c-BAs, W interstitial defect, electrically neutral
functional: HSE06
remark: from a small supercell, whose images affect the defect strongly
onsite force constant Φ$_{ii}$ of the tungsten atom along any direction: 30.6 eV/Å²